Calculated properties

| formula | symmetry | theory | result | experiment |
|---|---|---|---|---|
| BaCrO4 | Pnma | r2SCAN+U | crystal density 4.55 g/cm3; energy relative to competing phases -171 meV/atom | density = 4.49 g/cm³ (powder, pigment) |
| Cu3RbTe2 | P-3m1 | DFT (r2SCAN) | crystal density 4.64 g/cm3; energy relative to competing phases 106 meV/atom; cohesive energy E_c 3.15 eV/atom | - |
| LuTe2 | P-3m1 | rev-vdW-DF2 | crystal density 7.39 g/cm3; energy relative to competing phases 162 meV/atom; density of states at the Fermi level 0.76 per eV per atom | - |
| alpha-SnO | P4/nmm | r2SCAN+rVV10 | crystal density 6.52 g/cm3; energy relative to competing phases 39 meV/atom; cohesive energy E_c 4.58 eV/atom; density of states at the Fermi level 0.02 per eV per atom | density = 6.446 g/cm³ (tetragonal), cohesive energy = 837.1 kJ/mol (standard enthalpy of atomisation at 298 K) |
| Mg2GaAlAs2Te2 | Pm | r2SCAN+rVV10 | crystal density 4.19 g/cm3; energy relative to competing phases 107 meV/atom; cohesive energy E_c 3.36 eV/atom | - |
| B-Nb2O5 | C2/c | rev-vdW-DF2 | crystal density 5.20 g/cm3; energy relative to competing phases -80 meV/atom | density = 5.29 g/cm³ (B, X-ray) |
| NiV2O6 | P2/m | r2SCAN+U | crystal density 3.88 g/cm3; energy relative to competing phases 22 meV/atom | - |
| Zn4Co4La7LiNaB4 | I4mm | r2SCAN+rVV10 | crystal density 5.88 g/cm3; energy relative to competing phases 32 meV/atom; cohesive energy E_c 4.32 eV/atom; density of states at the Fermi level 0.78 per eV per atom | - |
| Al2GaSe3 | P-3 | r2SCAN+D4 | crystal density 3.97 g/cm3; energy relative to competing phases 48 meV/atom | - |
| MnMoNbZr3Ge3 | Immm | DFT (r2SCAN) | crystal density 7.58 g/cm3; energy relative to competing phases 32 meV/atom; density of states at the Fermi level 0.38 per eV per atom | - |
| Nd10SiO4(AsO4)9 | I-4 | DFT (r2SCAN) | crystal density 6.08 g/cm3; energy relative to competing phases 22 meV/atom | - |
| Mg10Bi3YO16 | P1 | DFT (r2SCAN) | crystal density 5.60 g/cm3; energy relative to competing phases 71 meV/atom; cohesive energy E_c 5.01 eV/atom | - |
| In3SbSe3 | Pm | r2SCAN+rVV10 | crystal density 5.23 g/cm3; energy relative to competing phases 72 meV/atom; cohesive energy E_c 3.18 eV/atom | - |
| Pt2Ir6B8IBr2 | P-1 | DFT (r2SCAN) | crystal density 8.60 g/cm3; energy relative to competing phases 56 meV/atom; cohesive energy E_c 5.90 eV/atom; density of states at the Fermi level 0.10 per eV per atom | - |
| SnPbSrNa2TeSe3 | R3m | r2SCAN+rVV10 | crystal density 5.27 g/cm3; energy relative to competing phases 59 meV/atom; cohesive energy E_c 3.49 eV/atom | - |
| Sn3Na2ON2 | Cm | r2SCAN+rVV10 | crystal density 4.86 g/cm3; energy relative to competing phases 176 meV/atom; cohesive energy E_c 3.58 eV/atom | - |
| Zr9Si7O32 | I-42m | DFT (r2SCAN) | crystal density 4.70 g/cm3; energy relative to competing phases 54 meV/atom; cohesive energy E_c 7.05 eV/atom | - |
| NiCaSb | Pnma | DFT (r2SCAN) | crystal density 5.93 g/cm3; energy relative to competing phases 15 meV/atom; cohesive energy E_c 3.83 eV/atom; density of states at the Fermi level 0.54 per eV per atom | - |
| Be4As2O | R-3 | r2SCAN+rVV10 | crystal density 3.24 g/cm3; energy relative to competing phases 251 meV/atom; cohesive energy E_c 4.24 eV/atom | - |
| Mg4Te3S | Pmm2 | r2SCAN+rVV10 | crystal density 3.51 g/cm3; energy relative to competing phases 44 meV/atom; cohesive energy E_c 3.38 eV/atom | - |
| Hf2LaKTe2O12 | Pc | DFT (r2SCAN) | crystal density 6.70 g/cm3; cohesive energy E_c 5.63 eV/atom | - |
| Sc5GeTa18S36 | P312 | r2SCAN+rVV10 | crystal density 6.98 g/cm3; energy relative to competing phases 7 meV/atom; cohesive energy E_c 6.25 eV/atom; density of states at the Fermi level 0.08 per eV per atom | - |
| Bi4Si3S12 | I-43d | r2SCAN+rVV10 | crystal density 4.65 g/cm3; energy relative to competing phases 137 meV/atom; cohesive energy E_c 3.68 eV/atom | - |
| NbNaK2F6 | I4/m | DFT (r2SCAN) | crystal density 3.34 g/cm3; energy relative to competing phases 40 meV/atom; cohesive energy E_c 4.49 eV/atom | - |